First-principles data

optB88-vdW gives HfSiO4 (Cmmm) a calculated band-gap energy of 1.79 eV. In experiments on HfSiO4 (amorphous), the band gap is 6.0 eV.
PBE+U gives CrAg3Cs2O4 (Ibam, orthorhombic) a largest atomic spin magnetic moment of 2.030 Bohr magnetons.